DFT results

- trigonal Sn<sub>3</sub>Se<sub>4</sub>Te<sub>2</sub> [P-3m1]: DFT (LDA) volume 26.2 Å³/atom
- triclinic TiZnO<sub>3</sub> [P-1], (001)-plane biaxial strain: +1%: DFT-PBEsol (remark: without LO-TO splitting) top optical phonon 840 cm-1
- tetragonal Ru<sub>6</sub>WNbSi<sub>4</sub> [I4/mmm], pressure: 2 GPa: PET-OMat-S (machine-learned potential) lowest optical phonon at the zone centre (negative if imaginary) 61.76 cm⁻¹
- Y2InN [C2/m]: DFT (LDA) density of states within about 0.4 eV of the Fermi level 0.587 states/eV per atom
- orthorhombic RhPd<sub>3</sub>Ti<sub>4</sub>La<sub>2</sub> [Amm2]: DFT-HSE06 density of states within about 0.4 eV of the Fermi level 0.693 states/eV per atom, highest zone-centre vibration of the computed cell 292.2 cm⁻¹, energy of mixing from LaTi2Rh2 and LaTi2Pd2 in the I4/mmm structure -12.71 meV/atom
- ZrPd [Cmcm]: DFT (LDA) volume 18.0 Å³/atom
- trigonal AlInN<sub>2</sub> [P3m1], [1-100] axis strained uniaxially by +0.8%: DFT-r2SCAN lowest optical phonon at the zone centre (negative if imaginary) 151.4 cm⁻¹, mean lattice thermal conductivity at 300 K 87.65 W/(m K), lattice thermal conductivity across the c axis at 300 K 95.74 W/(m K), lattice thermal conductivity along the c axis at 300 K 71.47 W/(m K), mean lattice thermal conductivity at 300 K with a single isotope of each element 88.56 W/(m K)
- trigonal PtSi<sub>4</sub>C<sub>4</sub>Sn [P3m1]: TM volume 12.5 Å³/atom
- rhombohedral NaCsH<sub>2</sub> [R3m]: mBEEF energy of formation -0.17 eV/atom
- hexagonal Rh [P6<sub>3</sub>/mmc], (0001)-plane biaxial strain: -2%: vdW-DF2 (remark: doubtful) mean Fermi velocity 3.683 10⁵ m/s
- rhombohedral ScInO<sub>3</sub> [R32]: PET-MAD-S 1.6+D3(BJ) (machine-learned potential) volume 12.1 Å³/atom
- monoclinic ZnGaLa [C2/m], lattice fixed to that of LaGaAl: SG4 density of states within about 0.2 eV of the Fermi level 0.708 states/eV per atom
- TaCoNiCu [Pmmm]: DFT-HSE06 (remark: doubtful: a missing or small moment may come from starting with too little spin, or none; without LO-TO splitting) top optical phonon 246 cm-1
- BaMgAsH [P4/nmm]: PET-MAD-S 1.6 (machine-learned potential) lowest optical phonon at the zone centre (negative if imaginary) 68.37 cm⁻¹
- monoclinic TiCu<sub>2</sub>STe<sub>2</sub> [C2/m]: DFT-r2SCAN mean distance from the Ti site to its 9 nearest neighbours 2.793 Å
- tetragonal SrC<sub>2</sub> [I4/mmm], (110)-plane biaxial strain: -1.2%: DFT-PBEsol lowest optical phonon at the zone centre (negative if imaginary) 186.6 cm⁻¹
- tetragonal GeMo<sub>2</sub>SiSb<sub>2</sub> [P-4m2]: r²SCAN+D3(BJ) density of states within about 0.2 eV of the Fermi level 0.665 states/eV per atom
- orthorhombic Ga<sub>3</sub>NP<sub>2</sub> [Imm2]: DFT-r2SCAN volume 16.9 Å³/atom
- rhombohedral RuTi<sub>4</sub> [R-3m]: HISS computed band gap 0.00 eV
- monoclinic PtTeSe<sub>4</sub> [C2/m]: DFT (LDA) (remark: doubtful: it includes the strain energy of another functional's geometry) energy of formation -0.11 eV/atom
- Ru2Rh3Al5 [P4/mmm]: DFT-PBEsol phonon-limited resistivity at 300 K 5.8 μΩ cm
- monoclinic MoZnO<sub>4</sub>, [001] axis strained uniaxially by -1.5%: LC-ωPBE lowest optical phonon at the zone centre (negative if imaginary) 86.25 cm⁻¹
- TiAg [Pm-3m]: DFT-PBEsol density of states within about 0.2 eV of the Fermi level 0.964 states/eV per atom, mean Fermi velocity 2.866 10⁵ m/s, spin polarisation near the Fermi level -0.64 %, largest spin moment on one atom 0.678 μB
- tetragonal GaZn<sub>2</sub>Ti<sub>3</sub> [P4/mmm]: HSEsol density of states within about 0.2 eV of the Fermi level 0.671 states/eV per atom